Simulation summary

With HISS, we obtain for H_i in a-In-Si-O (In:Si = 14:1) (152-atom cell, configuration 4, Fermi energy at the conduction band edge, ½H2 reference) (remark: a learned potential made the glass; not checked against measurements) a site-minimum formation energy, charge +1 of -1.00 eV and a formation energy at the most stable site in charge state -1 (hydride only at charge -1) of 1.09 eV.
Calculations on C_O-Sn_Hf in monoclinic HfO2 (O site surrounded by 3 Hf atoms averaging 2.08 Å away, m_tot(q = 0) = 2 μB, m_tot(q = -1) = 1 μB, q = -1 not in its ground-state configuration) with HISS (remark: one charge is never the lowest (negative U); the spin is unsure; such values missed their lab check) yield a luminescence band width at 0 K for capture of an electron by the defect with charge 0 of 0.54 eV.
Calculations on the reaction Si-N + HCl → Si-Cl + H-N of one molecule with one Si-N bond in amorphous Si2N2O (at one 1.73 Å bond picked for a low transition state, with the attacked Si bonded to 1 O and 3 N, and the leaving N to 3 Si at angles of 93° and 156° to the bond) with PBE0-D3(BJ) on r2SCAN+rVV10 geometries (remark: the same calculation in r2SCAN+rVV10 missed its lab check on reaction energies; a learned potential made the glass; the attacked bond doesn't fully break) yield a reaction energy relative to the gas-phase molecule and the pristine glass (negative = exothermic) of -0.17 eV.
With r²SCAN, we obtain for GaSb:Si (F-43m, N_Si = 2.7×10²⁰ cm⁻³, 1.56% of Sb sites) (periodic neutral dopants, pristine r2SCAN+rVV10 cell) (remark: not checked against measurements) a calculated shift in band-gap energy when only the dopants' lattice strain is included of 0.035 eV.
With LAK on r2SCAN geometries, we obtain for a Zn atom (bonded to 4 O and 1 H; to 5 O without the defect; 1.78 Å from the defect) at an O vacancy holding two H (charge +2; as one H on metal and a hydroxyl; the missing O was bonded to 2 Ga and 2 Zn; nearest metals Ga at 1.7 Å, Ga at 2.3 Å, Zn at 2.4 Å, Zn at 2.5 Å and Ga at 3.5 Å) in Ga-Zn-O in the amorphous phase (Ga:Zn at. ratio 2:1) (remark: such values missed their lab check; a learned potential made the glass) a ⁶⁷Zn C_Q of 12.2 MHz.
Calculations on a free-standing 1.19 nm thick (101) film of tetragonal MoSi2 in I4/mmm, #139 (12-atomic-layer slab, Si-terminated on both sides, unrelaxed spacing of 0.99 Å to the subsurface Mo layer, ordered F adlayer (7.4 atoms/nm²) on the top surface, T = 300 K, transport along [010], projected onto atomic spheres) with r²SCAN yield a layer-resolved ballistic conductance fraction (layer 12 from the top, Si plane) of 8.6 %.
Calculations on a Zn atom (neighbours O at 1.91, 1.92, 2.00 and 2.03 Å; nearest metal Ga at 2.77 Å; 3.78 Å from the defect) at interstitial H (charge +1; as a hydroxyl; nearest metals Ga at 2.3 Å, In at 2.7 Å, In at 2.7 Å, In at 2.9 Å and In at 2.9 Å) in amorphous In-Ga-Zn-O (In:Ga:Zn = 3:1:2) with HSE06 on r2SCAN geometries (remark: such values missed their lab check; a learned potential made the glass; includes a lasting rearrangement of the glass; the sign means little, as η is near 1) yield a ⁶⁷Zn C_Q of -23.7 MHz and an electric-field-gradient (EFG) asymmetry η of 0.95.
Calculations on an O atom (bonded to 4 In; 2.75 Å from the defect) at an O vacancy holding one H (charge +1; as H on metal; the missing O was bonded to 4 In; nearest metals In at 2.1 Å, In at 2.1 Å, In at 2.4 Å, In at 2.5 Å and In at 3.5 Å) in amorphous In2O3 with LAK on r2SCAN geometries (remark: such values missed their lab check; a learned potential made the glass) yield a ¹⁷O quadrupole coupling C_Q (eQV_zz/h) of -1.95 MHz.
Calculations on V_O + S near the Al2O3/In0.5Ga0.5As(001) interface with cation termination (0.1 Å into the In0.5Ga0.5As from interface 1, its upper cation-terminated (001) face against Al2O3) with HISS (remark: one site in one model; includes a wider rearrangement of the stack; not checked against measurements) yield an Eb(S) at constant q = 0 (vs. free S atom, Eb > 0 means bound) of 3.58 eV, a binding energy of S in the p-type limit (EF at the In0.5Ga0.5As VBM, free-atom reference, positive if bound) of 3.58 eV, an energy cost of removing the bound S as a free atom with EF at mid-gap of In0.5Ga0.5As of 3.58 eV and an energy cost of removing the bound S as a free atom with EF at the conduction band edge of In0.5Ga0.5As of 3.58 eV.
Calculations on the band of the Si-O stretch of OH bonded to Si (mixed with the motion of the slab's own bonds; the lower in wavenumber of 2 such; one mode per cell) at the reacting site before the step O-H* + O-HfI3* → (O)2HfI2* + HI (earlier: HfI4 binds at O-H and loses I as HI) on amorphous SiO2 with 4.1 OH per nm² (1.5 nm² cell) with r2SCAN+rVV10 (remark: not checked against measurements; one small patch, and a learned potential made the glass) yield a per-cell infrared absorption intensity for light polarized normal to the surface of 26 km/mol.
With PBEsol ΔSCF on r2SCAN+rVV10 geometries, we obtain for a surface F atom (bonded to Si, and to Al of the adsorbate; 0.1 Å above the adsorbate-free surface's top heavy atom) beside intact adsorbed AlCl3 on dimerized Si(100) (2×1) with a monolayer of F, one on each dimer atom (coverage 0.85 × 10¹⁴ cm⁻²) (remark: its lab check passed, but had no case like this; at best metastable, as a reacted form is lower) an EB(F 1s) (adsorbate-free surface E_vac = 0, calibrated to one experimental line) of 693.28 eV.
With optB88-vdW//rev-vdW-DF2, we obtain for the reaction Ni(tmeda)(CH3)Cl* → Ni(tmeda)Cl* + CH3* on Ni(111) (tmeda: tetramethylethylenediamine) (remark: the same calculation in rev-vdW-DF2 missed its lab check; the barrier may be far too high, as the path may not begin at the reactant's lowest pose; the saddle is mainly another motion than the bond's breaking; further bonds break past the saddle) an energy barrier for the surface reaction from the adsorbed initial state of 0.65 eV.
With DD-PBE0 on r2SCAN geometries, we obtain for amorphous Y2O3 with one added La atom (Fermi level at the middle of the band gap) (remark: not checked against measurements; a learned potential made the glass; this method may prefer other sites) a q of the most stable charge state of 3 e.
Calculations on interstitial H near the interface of amorphous Al2O3 on monolayer MoS2 (0.3 Å into the monolayer MoS2 from interface 2, bonded to 1 O at charge +1, bonded to 1 S at charge -1) with HSE06+D3(BJ) (remark: one site in one model; one charge is only metastable; includes a wider rearrangement of the stack; its depth differs with its charge; this method missed its lab check; includes rebonding) yield a vertical trap level above EV of monolayer MoS2 for charge 0 to +1 of 0.83 eV, a reorganisation energy released in charge state +1 after vertical charge transition from 0 of 4.29 eV and a 1D configuration coordinate offset ΔQ, charge states +1/0 of 15.1 amu^½ Å.
With HSE06 on r2SCAN geometries, we obtain for a Ga atom (neighbours O at 1.89, 1.95, 1.99 and 2.00 Å; H at 1.61 Å; nearest metal Zn at 3.04 Å; 1.61 Å from the defect) at interstitial H (charge -1; as H on metal; nearest metals Ga at 1.6 Å, Ga at 2.7 Å, Zn at 2.7 Å, Zn at 3.0 Å and Zn at 3.3 Å) in amorphous In-Ga-Zn-O (In:Ga:Zn = 1:2:1) (remark: such values missed their lab check; a learned potential made the glass; usually not the lowest form at this charge) a ⁷¹Ga quadrupole coupling constant (C_Q) of -22.6 MHz and an electric-field-gradient (EFG) asymmetry η of 0.31.
Calculations on Cr on Al's site in wurtzite AlN in P63mc (charge 0, spin 3/2, about Cs symmetry, nucleus: Al with 4 N at 1.88 to 1.90 Å, 3.13 Å from the atom with the most spin, mean of 2 alike) with PBEsol on HSE06 geometries yield a quadrupole coupling constant CQ(²⁷Al) of 1.33 MHz and a ∫(ρ↑ − ρ↓) dV over the atom's Voronoi cell of 0.016 electrons.
Calculations on an O atom (bonded to C and Hf; O-C 1.42 Å, O-Hf 1.94 Å) of intact adsorbed Hf(OtBu)4 on a-Al2O3 with OH coverage of 7.2 nm⁻² (coverage 0.45 × 10¹⁴ cm⁻²) with HSE06 ΔSCF on r2SCAN+rVV10 geometries (remark: not checked against measurements; one small patch, and a learned potential made the glass; the surface is metastable, as it has a lower form; partly dissociated, with a bond stretched by over 18%; a bond of the surface opens) yield a core-level O 1s binding-energy shift (relative to O bonded to C and Hf in gaseous Hf(OtBu)4) of -0.23 eV.
Calculations on Si_Y-Si_Y in bixbyite Y2O3 (charge +1, spin 1/2, on the Y site with 6 O at a mean 2.28 Å and the Y site with 6 O at a mean 2.28 Å, about C1 symmetry, nucleus: Si with 4 O at 1.65 to 1.70 Å, part of the defect, 3.63 Å from the atom with the most spin) with PBEsol on HSE06 geometries (remark: this charge is never the stable one) yield a ∫(ρ↑ − ρ↓) dV over the atom's Voronoi cell of 0.001 electrons.
With r2SCAN+rVV10, we obtain for an O atom (bonded to H and C; donating an H bond to O) of intact adsorbed acetylacetone (enol) on clean Pt(111) (coverage 0.94 × 10¹⁴ cm⁻²) an O–H bond length of 1.02 Å, an O–C bond length of 1.31 Å, a H-bond distance between its own H and the accepting O atom of 1.55 Å and a height z (z = 0 at the top heavy atom of the adsorbate-free surface) of 2.9 Å.
Calculations on a vacant Al site near the interface of Si3N4 on both polar faces of Al0.25Ga0.75N (3.2 Å into the Al0.25Ga0.75N from interface 1, the metal face, (0001), of Al0.25Ga0.75N against Si3N4, at a site bonded to 4 N, Fermi level at the VBM of Al0.25Ga0.75N, against fcc Al) with r²SCAN (remark: one site in one model; a nearby site is lower; a lower state of another sort isn't counted; the defect moves or rebonds away from this site; not checked against measurements) yield a defect formation energy in charge state -3 of 13.14 eV.
Calculations on a free-standing 0.62 nm diameter [100] nanowire of HfN in Fm-3m (12 atoms per repeat, as Hf6N6) with PBEsol + non-self-consistent spin-orbit coupling on rescaled r2SCAN geometries yield a DOS at EF of 0.423 states/(eV atom).
Calculations on the gas-phase ligand exchange SiH(CH3)2(N(CH3)2) + AlH3 → SiH2(CH3)(N(CH3)2) + AlH2(CH3) with PBE0-D3(BJ)//ωB97X-D3(BJ) (remark: not checked against measurements) yield an enthalpy change of the reaction at 298 K of 2.4 kJ/mol.
With RPBE//rev-vdW-DF2, we obtain for the reaction Rh(CH2CHCH2)2* → Rh(CH2CHCH2)* + CH2CHCH2* on Rh(100) an energy barrier for the surface reaction from the adsorbed initial state of 0.25 eV.
With r2SCAN with a full core hole, we obtain for an O atom (neighbours In at 2.08 Å (which has 5 O), In at 2.12 Å (5 O), In at 2.15 Å (6 O); 3.88 Å from the defect) at an O vacancy (charge 0; the missing O was bonded to 3 In; nearest metals In at 1.6 Å, In at 1.7 Å, In at 2.0 Å and In at 3.8 Å) in In-Zn-O in the amorphous phase (In:Zn at. ratio 5:1) (remark: such values missed their lab check; a learned potential made the glass) an E_onset(with defect) − E_onset(without defect) for the same atom's O K-edge absorption of -0.23 eV and an O K-edge absorption centroid shift relative to the same atom without the defect of 0.34 eV.
Calculations on a defect pair of substitutional vanadium on the silicon site and a silicon vacancy defect in 4H-SiC (4H polytype, charge -2, spin 1/2, on the hexagonal site of Si and the quasi-cubic site of Si, about C1 symmetry, nucleus: C with 4 Si at 1.88 to 1.91 Å, 2.93 Å from the atom with the most spin) with PBEsol on HSE06 geometries (remark: the ground state is unsure) yield a carbon-13 contact hyperfine coupling of 9.62 MHz, a dipolar ¹³C hyperfine coupling constant T (A∥ = a_iso + 2T) of 5.77 MHz and a ∫(ρ↑ − ρ↓) dV over the atom's Voronoi cell of 0.050 electrons.
Calculations on a Zn atom (neighbours O at 1.93, 1.97 and 2.20 Å; H at 1.59 Å; nearest metal Zn at 2.78 Å; 1.59 Å from the defect) at an O vacancy with one H 2.2 Å away (charge -1; as H on metal; the missing O was bonded to 2 In and 1 Zn; the metals nearest to the vacant site are In at 1.6 Å, In at 1.8 Å, Zn at 2.3 Å, In at 3.2 Å and In at 3.3 Å) in amorphous In-Zn oxide (In:Zn = 1:1) with HSE06 on r2SCAN geometries (remark: such values missed their lab check; a learned potential made the glass; the structure isn't a minimum in HSE06; it may ionize in a larger cell; metals trap two of the electrons, and in HSE06 such forms are almost never as stable as charge +1) yield a ⁶⁷Zn C_Q of 34.0 MHz and an electric-field-gradient (EFG) asymmetry η of 0.49.
With transition-state theory on r2SCAN+rVV10 with PBEsol's prefactor, we obtain for an isolated Mn adatom on Ir(110) (remark: this method missed its lab check on barriers; the slab's magnetism may be an artefact) a single-path hopping rate in the second most favourable direction at 25 °C of 2.9e-09 s⁻¹, a single-path hopping rate in the second most favourable direction at 100 °C of 4.9e-05 s⁻¹, a single-path hopping rate in the second most favourable direction at 250 °C of 3.3 s⁻¹ and a single-path hopping rate in the second most favourable direction at 400 °C of 1600 s⁻¹.
With PBEsol on HSE06 geometries, we obtain for Ga_Mg-N_O in periclase (MgO) (defect charge +1, electron spin 1/2, point symmetry close to C_2v) a summed spin population Σρ(Ga) of -0.01 electrons, a summed spin population Σρ(Mg) of 0.05 electrons, a summed spin population Σρ(N) of 0.67 electrons and a summed spin population Σρ(O) of 0.29 electrons.
With DD-PBE0 on HSE06 geometries, we obtain for B on Si's site next to Ge on Si's site in β-Si3N4 in P63/m (charge 0, spin 1/2, about Cs symmetry, nucleus: N with 1 B at 1.69 Å, 1 Si at 1.81 Å and 1 Ge at 1.89 Å, with the most spin) a ¹⁴N Fermi contact hyperfine constant of 32.3 MHz, a nitrogen-14 anisotropic hyperfine parameter (A∥ − a)/2 of 37.3 MHz, a ¹⁴N quadrupole coupling constant e²qQ/h of 2.98 MHz and a ∫(ρ↑ − ρ↓) dV over the atom's Voronoi cell of 0.751 electrons.
With rev-vdW-DF2, we obtain for HfCp2Cl2 adsorbed on Si-terminated HfSi(210) (axes b < c < a) (remark: this method missed its lab check on binding energies) a harmonic free energy of adsorption at 10 Pa and 200 °C of -0.53 eV, a harmonic free energy of adsorption at 10 Pa and 300 °C of -0.24 eV and a harmonic free energy of adsorption at 10 Pa and 400 °C of 0.04 eV.
With DD-PBE0 on r2SCAN+rVV10 geometries, we obtain for (Ba, Hf) co-substituted perovskite SrTiO3 (6 Ba on Sr sites and 6 Hf on Ti sites per 8 formula units) (single quasirandom supercell with Cm symmetry at zero stress) (remark: not checked against measurements) a calculated band-gap energy of 4.76 eV.
With r²SCAN, we obtain for tin diffusion via vacancies in hexagonal MoP in P-6m2, #187 (Mo-site species + V_Mo pair, chemical-potential range cut off by elemental precipitation or spontaneous vacancies, stability against other compounds not imposed) (remark: this method missed its lab check; a structure wasn't relaxed in its final electronic state; an upper bound; diffusion in real samples may be far faster) a Q with thermal equilibrium vacancies (Mo-rich limit) of 5.57 eV and a Q with thermal equilibrium vacancies (P-rich limit) of 4.16 eV.